Simulation summary

According to r2SCAN meta-GGA, the recoil ejection of HfCl from the surface of (001) face of monoclinic HfO₂, reconstructed while bare and then modified by replacing O with 2 Cl at 2.8 per nm² (kick along the outward normal to the group HfCl as a whole with ligands that it shared with its neighbours, which has 4 Hf-O, 1 Hf-Cl and 1 Cl-Hf bonds to the surface and whose Hf lies 3.39 Å below the highest atom, 1.06 nm² cell at 0 K) has a mean Bader charge of the Cl bonded to it (before the kick) of -0.67 e, a mean Bader charge of the Hf bonded to it (before the kick) of 2.56 e and a mean Bader charge of the O bonded to it (before the kick) of -1.27 e.